First-principles data

Q: What does r2SCAN give for an O vacancy with added 2 H near the interface of amorphous SiO2 on amorphous InGaZnO4 (model 2) (within non-crystalline SiO2, 1.8 Å from interface no. 2) (remark: one site in one model; the passivant doesn't stay bonded at the defect; its depth differs with its charge; not checked against measurements)?
A: The binding energy (positive if bound) relative to 2 separate atoms of interstitial H 5.0 Å into the amorphous SiO2, Fermi level at the VBM of amorphous InGaZnO4 is 0.46 eV.